DFT results

1. YBiNb2O8 (I-4): DFT-LDA energy of mixing from BiNbO4 and YNbO4 in the I41/a structure 4.358 meV/atom